When tetragonal BaAgSi3 (space group I4mm) is calculated with SevenNet-0 (machine-learned potential), the lowest optical phonon at the zone centre (negative if imaginary) is 57.62 cm⁻¹.
When hexagonal ordered Si0.5Ge0.5 (space group P63mc) (ε_biax = +0.5% in the (10-10) plane) is calculated with Tersoff (force field), the lowest optical phonon at the zone centre (negative if imaginary) is 86.84 cm⁻¹.
We ran r²SCAN+D3(BJ) on monoclinic Hf2SnSSe5 (space group Cm) (uniaxial ε_[010] = +3%, ε_⊥ = 0) and found that its lowest optical phonon at the zone centre (negative if imaginary) is 46.65 cm⁻¹.
We ran r2SCAN on Hf2TiRh (space group P4/mmm) (on the lattice of Hf2MnRh) and found that its lowest optical phonon at the zone centre (negative if imaginary) is 97.44 cm⁻¹.
We ran r2SCAN on cubic In4BiSb3 (space group P-43m) (ε_[001] = +2.4%, uniaxial) and found that its lowest optical phonon at the zone centre (negative if imaginary) is 33.95 cm⁻¹.
We ran r2SCAN on monoclinic MgBeCd4Se2Te4 (space group C2) (ε_[010] = -1%, uniaxial) and found that its lowest optical phonon at the zone centre (negative if imaginary) is 35.31 cm⁻¹, its mean electronic relative permittivity is 6.751 and its long-wavelength refractive index (mean over directions) is 2.598.
We ran rVV10 on Ga2Se2Te (space group R-3m) and found that its lowest optical phonon at the zone centre (negative if imaginary) is -47.37 cm⁻¹.
We ran MACE-MPA-0 (machine-learned potential) on ZrTiPdIn (space group P4mm) and found that its lowest optical phonon at the zone centre (negative if imaginary) is 77.58 cm⁻¹.
When Na4AgCl5 (space group R-3m) is calculated with r2SCAN, the lowest optical phonon at the zone centre (negative if imaginary) is 47.30 cm⁻¹, the mean electronic relative permittivity is 2.708, the long-wavelength refractive index (mean over directions) is 1.646 and the birefringence (extraordinary less ordinary index) is -0.032.
When rhombohedral GaGeSb (space group R-3m) is calculated with PBEsol, the lowest optical phonon at the zone centre (negative if imaginary) is 38.57 cm⁻¹.
We ran HSE06+D3(BJ) on triclinic Al2Sn4O11 (space group P-1) and found that its lowest optical phonon at the zone centre (negative if imaginary) is 76.43 cm⁻¹.
When monoclinic ordered In1.5Al0.5S3 (space group Cm) (shear strain of +3.6% between the [100] and [010] directions) is calculated with CHGNet 0.3.0+D3(BJ) (machine-learned potential) (remark: doubtful: the cells may differ in a second way, such as a distortion that only some of them made, so their differences needn't come from the stated change), the lowest optical phonon at the zone centre (negative if imaginary) is 18.96 cm⁻¹.